Computed values

According to r2SCAN+rVV10, NaGaO2 [Pna21] has a net magnetic moment of 0.00 μB per atom.

According to r²SCAN, LiNi7Mo8O32 [P2] (remark: the magnetic order is undecided) has a net magnetic moment of 0.11 μB per atom.

At the r²SCAN level, CsCl-type MgRh [Pm-3m] shows a net magnetic moment of 0.00 μB per atom.

At the HSE06 level, La5Sc3O12 [P-1] shows a net magnetic moment of 0.00 μB per atom.

According to r²SCAN, CoNi12Ga2Sb [I4/mmm] has a net magnetic moment of 0.42 μB per atom.

According to r²SCAN, GaVO4 [C2/m] has a net magnetic moment of 0.00 μB per atom.

At the r²SCAN level, Co2VGe [Fm-3m] shows a net magnetic moment of 0.75 μB per atom.

According to r2SCAN+rVV10, Hg2HfBr6 [P-1] has a net magnetic moment of 0.00 μB per atom.

According to optB88-vdW, PdTeO3 [P2_1/m] has a net magnetic moment of 0.00 μB per atom.

According to r²SCAN, MnCo5Al6 [Cmmm] has a net magnetic moment of 0.14 μB per atom.

According to r²SCAN, KLa2Sb3O11 [Pn-3] has a net magnetic moment of 0.00 μB per atom.

According to r2SCAN+rVV10, MgTiPt2Sb2 [I-42d] has a net magnetic moment of 0.00 μB per atom.

At the r2SCANh level, Sr16Ti6IrNbO32 [P-1] shows a net magnetic moment of 0.00 μB per atom.

According to r2SCAN+U, Mg2VF6 [P42/mnm] (remark: the magnetic order is undecided) has a net magnetic moment of 0.33 μB per atom.

According to HSE06, SrCu2O4 [Pbcm] has a net magnetic moment of 0.00 μB per atom.

According to r²SCAN, calcium borophosphate [P3_121] has a net magnetic moment of 0.00 μB per atom.

At the r2SCAN+rVV10 level, AgNb2F12 [P-1] shows a net magnetic moment of 0.00 μB per atom.

At the r2SCAN+rVV10 level, Ca3TaF11 [P-1] shows a net magnetic moment of 0.00 μB per atom.

According to r2SCAN+rVV10, KPt2B [P4/mmm] has a net magnetic moment of 0.00 μB per atom.

According to GGA-PBEsol, Rh2TlAs2 [I4/mmm] has a net magnetic moment of 0.00 μB per atom.

According to HSE06, AlCrV2O6 [R3] has a net magnetic moment of 0.10 μB per atom.

At the r²SCAN level, ScHf2N [R-3m] shows a net magnetic moment of 0.00 μB per atom.

According to r²SCAN, Sr5(AsO4)3Cl apatite has a net magnetic moment of 0.00 μB per atom.

According to r²SCAN, ScTaC2 [Fd-3m] has a net magnetic moment of 0.00 μB per atom.